Al4Sb3As (space group No. 215), Ge_Sb center, alloy with an ordered atomic arrangement by HSE06 -> dNN(Ge–Al) at q = 0 2.49 Å, displacement of Ge from the lattice site in charge state 0 0.04 Å
displacement of H2O from [Ga(NH2OH)2(H2O)4]³⁺ by NH2OH to form [Ga(NH2OH)3(H2O)3]³⁺ in aqueous solution, ligand, in any protonation state: hydroxylamine by PBE0-D3(BJ)/SMD//B3LYP-D4 with no outer waters (remark: the same calculation in ωB97M-V/SMD missed its lab check; the method's mean absolute error on like measurements is 10.0 log units) -> log K for binding at 25 °C 5.6
H transfer from adsorbed SiH3Cl to the surface, leaving adsorbed SiH2Cl, on Si-terminated C54-TiSi2(111) already bearing 10.3 CH3 per square nanometer, 1.36 nm² surface supercell by rev-vdW-DF2 (remark: this method missed its lab check on clean surfaces' barriers; the layer has a lower arrangement that the search missed; the surface itself rearranges; counts from the reactant's rearranged layer; the top may be too high, as its layer is in a higher form than the reactant's; may include a further rebuilding of the surface; the barrier may be too low, as DFT didn't follow the whole path) -> energy of the activated complex relative to the reactant in the gas phase 1.61 eV
W (space group No. 223), Si hopping between interstitial positions by r2SCAN (remark: not checked against measurements) -> solution energy at the highest saddle point, relative to bulk Si 5.53 eV